DFT results

compound	symmetry	method	result	experimental value
Mg3TeSe2	Cmcm, orthorhombic	HSE06	theoretical minimum direct band gap 2.03 eV; theoretical band-gap energy (incl. SOC) 1.92 eV	-
Au4Sb4P8BrF47	P1, triclinic	HSE06+D3	theoretical minimum direct band gap 4.75 eV; volumetric mass density 3.91 g/cc	-
SnInCuPtIrHf3Sb	P3m1, trigonal	HSE06	theoretical minimum direct band gap 1.46 eV; theoretical band-gap energy (incl. SOC) 0.89 eV	-
HfThO4	C2/c, monoclinic	HSE06	theoretical minimum direct band gap 6.51 eV	-
SnBaTeO6	P312, trigonal	HSE06	theoretical minimum direct band gap 4.65 eV; theoretical band-gap energy (incl. SOC) 4.56 eV	-
Li2NaSF	I4/mcm, tetragonal	HSE06	theoretical minimum direct band gap 4.90 eV	-
W2HfCs2TeO12	C2/m, monoclinic	HSE06	theoretical minimum direct band gap 4.11 eV; volumetric mass density 6.73 g/cc; E_compound − E_competing phases 10 meV/atom	-
Cd3SiAs2S2	P-4m2, tetragonal	r2SCAN	theoretical minimum direct band gap 0.21 eV	-
SrCaS2O8	P-1, triclinic	HSE06	theoretical minimum direct band gap 7.99 eV; volumetric mass density 3.45 g/cc; E_compound − E_competing phases 20 meV/atom	-
Al3HS4	C2, monoclinic	HSE06	theoretical minimum direct band gap 3.42 eV	-
alpha-strontium metatantalate	-	HSE06	theoretical minimum direct band gap 4.82 eV; theoretical band-gap energy (incl. SOC) 4.81 eV; volumetric mass density 7.63 g/cc; E_compound − E_competing phases -28 meV/atom	band gap = 4.4 eV (orthorhombic)
LiSr4CuSe2F6	P-4m2	HSE06	theoretical minimum direct band gap 3.26 eV; theoretical band-gap energy (incl. SOC) 3.18 eV	-
MgBaO2	Cmcm, orthorhombic	HSE06	theoretical minimum direct band gap 4.81 eV	-
aluminum orthotantalate	P-42_1m, tetragonal	r2SCAN	theoretical minimum direct band gap 3.08 eV	-
Ge2As2S6ClF	P3	HSE06+D3	theoretical minimum direct band gap 3.37 eV; theoretical band-gap energy (incl. SOC) 3.31 eV; volumetric mass density 3.09 g/cc; E_compound − E_competing phases 41 meV/atom	-
SrKSiTe3	Cmcm, orthorhombic	HSE06	theoretical minimum direct band gap 2.75 eV; theoretical band-gap energy (incl. SOC) 2.59 eV	-
BeBaGeO4	P31c, trigonal	HSE06	theoretical minimum direct band gap 5.73 eV	-
BiLi2SbO6	P2/c, monoclinic	HSE06	theoretical minimum direct band gap 2.89 eV	-
Li6TeS2	P-31m, trigonal	HSE06	theoretical minimum direct band gap 3.34 eV; theoretical band-gap energy (incl. SOC) 3.17 eV; volumetric mass density 2.04 g/cc; E_compound − E_competing phases 127 meV/atom	-
K5SbH3I	Pmc2_1, orthorhombic	HSE06	theoretical minimum direct band gap 2.77 eV; theoretical band-gap energy (incl. SOC) 2.65 eV	-
NbAl6CuBa16Sb8S40	P1, triclinic	HSEsol	theoretical minimum direct band gap 1.48 eV; theoretical band-gap energy (incl. SOC) 1.47 eV; E_compound − E_competing phases 22 meV/atom	-
TaNaCs2Te4	P-1, triclinic	HSE06	theoretical minimum direct band gap 2.23 eV	-
AlCa3P3	Pnma, orthorhombic	HSE06	theoretical minimum direct band gap 1.55 eV	-
Al5Zn3Be2As5Te5	P222_1, orthorhombic	HSE06	theoretical minimum direct band gap 2.19 eV; theoretical band-gap energy (incl. SOC) 2.01 eV	-